{"compound": "TiMoN2", "space_group": "P-3m1", "system": "+2% uniaxial strain along [1-100]", "method": "MACE-MPA-0 (machine-learned potential)", "strain energy [meV per atom]": 5.234, "longitudinal stress in uniaxial tension (+) or compression (−) [GPa]": 8.288}